phonons at Γ and the response to a field (r²SCAN+rVV10) run on monoclinic RuAsTe (P2_1/c) finished: total (electronic + ionic) dielectric constant passed to AMSET = 25.4, effective polar phonon energy = 33 meV
phonons at Γ and the response to a field (r²SCAN+rVV10) run on La2PdSe3 (Pnma) finished: total (electronic + ionic) dielectric constant passed to AMSET = 27.3, effective polar phonon energy = 18 meV
phonons at Γ and the response to a field (r²SCAN+rVV10) run on spinel Sc2MgTe4 finished: total (electronic + ionic) dielectric constant passed to AMSET = 15.3, effective polar phonon energy = 30 meV
phonons at Γ and the response to a field (r²SCAN) run on orthorhombic BaSiN2 (Cmce) finished: total (electronic + ionic) dielectric constant passed to AMSET = 15.2, effective polar phonon energy = 46 meV
phonons at Γ and the response to a field (r²SCAN+rVV10) run on hexagonal Li3N (P6_3/mmc) finished: total (electronic + ionic) dielectric constant passed to AMSET = 12.1, effective polar phonon energy = 76 meV
phonons at Γ and the response to a field (r²SCAN+rVV10) run on hexagonal BiBa3BO3 (P6_3/mmc), temperature: 900, bands: hse06, carriers: holes, doping: 19 finished: total (electronic + ionic) dielectric constant passed to AMSET = 12.9, effective polar phonon energy = 27 meV
phonons at Γ and the response to a field (r²SCAN) run on orthorhombic Sn2CaO3 (Pnma) finished: total (electronic + ionic) dielectric constant passed to AMSET = 15.3, effective polar phonon energy = 53 meV
phonons at Γ and the response to a field (r²SCAN) run on δ-ULu6O12 finished: total (electronic + ionic) dielectric constant passed to AMSET = 15.4, effective polar phonon energy = 61 meV